r2SCAN predicts that an O vacancy with added 2 H near the interface of SiO2 on Si(001) (model 2) (within non-crystalline SiO2, 0.2 Å from interface no. 1) (remark: one site in one model; not checked against measurements) has a binding energy of 2 H relative to free atoms (positive = bound), in charge state +2 before and after of 6.03 eV, a binding energy of 2 H relative to free atoms (positive = bound), in charge state +1 before and after of 6.05 eV, a binding energy of 2 H relative to free atoms (positive = bound), in charge state 0 before and after of 5.71 eV, a binding energy of 2 H atoms with respect to free atoms, positive for bound, Fermi level at the Si valence-band edge of 5.71 eV, a binding energy relative to 2 atomic H (positive if bound), Fermi level at the center of the Si bandgap of 5.71 eV and a binding energy of 2 H atoms with respect to free atoms, positive for bound, Fermi level at the Si conduction-band edge of 5.71 eV.